DFT results

magnesium indium titanium nitride MgIn2TiN4 (P-6m2, #187) by PBE → electron effective mass 0.09 m_0
4H-GaSe, free-standing 2D crystal, 4 layers by revPBE+D3(BJ) → electron effective mass 0.14 m_0
BiK2O6Sb (R3, #146) by PBE → electron effective mass 0.52 m_0
barium strontium zirconium oxide BaSrZr2O6 (Fm-3m, #225) by PBE → electron effective mass 0.50 m_0
NaLiN2O6 (R-3) by PBEsol → electron effective mass 2.90 m_0
Cd4S3Te (P-43m, #215) by RPBE+D3 → electron effective mass 0.11 m_0
C6SiSn5 (P31m, #157) by r2SCAN → electron effective mass 0.17 m_0
Al4AsSb3 (P-43m, #215) by r2SCAN+D3(BJ) → electron effective mass 0.18 m_0
Cu2S2Se2W (Cmm2, #35), free-standing 2D crystal, 2 layers by PBEsol+U → electron effective mass 1.20 m_0
Ag2ReTcO8 (I-4) by PBE → electron effective mass 1.22 m_0
magnesium tin oxide MgSn3O4 (Amm2, #38) by rVV10 → electron effective mass 0.34 m_0
NaCl-type MgSe by SCAN → electron effective mass 0.30 m_0
3R-MoSe2 (R3m), sheet, 2 layers by rVV10 → electron effective mass 0.68 m_0
cadmium mercury zinc selenide Cd3HgZnSe5 (Cm, #8) by GLLB-SC → electron effective mass 0.07 m_0
indium gallium aluminum phosphide InGa2Al2P5 (Pm, #6) by PBE+D3(BJ) (remark: doubtful) → electron effective mass 0.36 m_0
MgCd2Te3 (Cm) by PBEsol (remark: doubtful: it relaxed to a cell whose proportions differ from the given one's by over 8%) → electron effective mass 0.10 m_0
indium gallium aluminum phosphide InGa2Al3P6 (P31m, #157) by PBE (remark: doubtful) → electron effective mass 0.32 m_0
lithium aluminum gallium oxide Li3AlGa2O6 (C2/m, #12) by PBEsol → electron effective mass 0.45 m_0
Br3ClHf2N4Ti2 (Pm, #6) by optB88-vdW (remark: doubtful) → electron effective mass 0.52 m_0
indium gallium aluminum arsenide InGa2Al2As5 (R3m, #160) by PBE (remark: doubtful: the gap is so narrow that the bands may be inverted) → electron effective mass 0.03 m_0
S3SeSn2 (Cm, #8) by PBE+D3(BJ) (remark: doubtful) → electron effective mass 0.33 m_0
corundum-type Co2O3 by PBEsol → electron effective mass 3.28 m_0
Cd4O8SiSn (C2/m, #12) by PBEsol → electron effective mass 0.18 m_0
monoclinic InSe, free-standing 2D crystal, 4 layers by LDA → electron effective mass 0.29 m_0
Bi3SbTe6 (Cm, #8) by PBEsol+D3 → electron effective mass 0.10 m_0
B1 BaTe by optB88-vdW → electron effective mass 0.32 m_0
Bi2S11Sb6Se (Pm, #6) by rev-vdW-DF2 (remark: doubtful: the gap is so narrow that the bands may be inverted) → electron effective mass 0.19 m_0
Cd2HgSeTe2 (Imm2) by r2SCAN → electron effective mass 0.04 m_0
In2SSe (P3m1, #156), free-standing 2D crystal, 2 layers by PBE+D3(BJ) → electron effective mass 0.19 m_0
B2CSe (R3m), sheet, 3 layers by LAK → electron effective mass 0.74 m_0
BrPZn2 (P3m1, #156) by r2SCAN+D3(BJ) (remark: doubtful: the gap is so narrow that the bands may be inverted) → electron effective mass 0.22 m_0
β-CdH2O2 by rev-vdW-DF2 → electron effective mass 0.31 m_0